DFT results

| Compound | Space group | Case | Method | Remark | Result |
|---|---|---|---|---|---|
| magnesioferrite (Fe2MgO4) | - | (3 1 0) face, outermost layer half a plane of FeO2, subsurface O, from the bulk band edges | HSE06 hybrid DFT | - | ionization energy 6.93 eV |
| (10-10)-oriented C40 HfSn2 surface | - | outermost layer Hf, subsurface 2 Sn | r2SCAN meta-GGA | - | vacuum work function 3.65 eV |
| HgBeSe2 | Pna21 | Al on Be's site, in the growth that favours it most | r²SCAN with HSE06 band edges | - | defect formation energy of the +1 charge state for E_F at the valence band edge -1.00 eV; defect formation energy of the 0 charge state for E_F at the valence band edge 0.91 eV; defect formation energy of the -1 charge state for E_F at the valence band edge 3.36 eV |
| (10-11)-oriented rhombohedral ordered ScTe0.5Se0.5 surface | R3m | outermost layer Te, subsurface Sc | r2SCAN meta-GGA | - | vacuum work function 4.03 eV |
| tetragonal S2Si | I-42d | B substitutional on Si | r²SCAN with HSE06 band edges | further charges may be stable | number of unpaired electrons in the +1 charge state 0.00; number of unpaired electrons in the 0 charge state 1; number of unpaired electrons in the -1 charge state 0.00 |
| rhombohedral BS | - | P substitutional on S | r²SCAN+rVV10 with HSE06 band edges | - | number of unpaired electrons in the 0 charge state 1; number of unpaired electrons in the -1 charge state 0.00 |
| zinc-blende InP | - | complex formed by a C substitutional on P and a Cd substitutional on In | HSE06 hybrid DFT | C_P–Cd_In(+2) can rearrange into a lower defect; the host may rearrange around C_P–Cd_In(+2); C_P–Cd_In can rearrange into a lower defect | net spin moment at charge +2 0 μ_B |
| triclinic FO3TaZn | P-1 | Li substitutional on Zn | r²SCAN with HSE06 band edges | further charges may be stable | ZPL position for electron capture by a center of charge 0 4.74 eV; Franck-Condon shift d_FC for capture of an electron by a center of charge 0 1.42 eV; mean phonon energy ħω for electron capture at q = 0 68 meV; lower bound on the Huang–Rhys factor S for electron capture in charge state 0 21.0; configuration-coordinate crossing-point barrier for electron capture by the 0 charge state 1.94 eV; PL peak position for radiative electron capture by the 0 charge state 3.32 eV |
| Si3N4 | - | H migration by the interstitial mechanism, β-phase, charge +1 | r2SCAN meta-GGA | this method missed its lab check | migration barrier along [0 0 1] 1.22 eV |
| (0 0 1)-oriented monoclinic Ba2Cl7Er surface | P21/c | outermost layer Cl, subsurface Ba, Cl and Cl | r²SCAN+rVV10 | 4f levels left out | E_SS − E_V (filled surface states) 0.33 eV; direction-averaged surface stress (tensile positive) 0.5 N/m |
| (1 0 1)-oriented tetragonal Lu2O7Si2 surface | P43212 | outermost layer O, subsurface O, from the bulk band edges | HSE06 hybrid DFT | - | CBM depth below vacuum 1.44 eV |
| rhombohedral Al4As4CdSe | R3m | Cd vacancy | r²SCAN with HSE06 band edges | further charges may be stable | ZPL position for electron capture by a center of charge -1 1.16 eV; Franck-Condon shift d_FC for capture of an electron by a center of charge -1 0.42 eV; mean phonon energy ħω for electron capture at q = -1 26 meV; lower bound on the Huang–Rhys factor S for electron capture in charge state -1 16.4; configuration-coordinate crossing-point barrier for electron capture by the -1 charge state 0.33 eV; PL peak position for radiative electron capture by the -1 charge state 0.74 eV |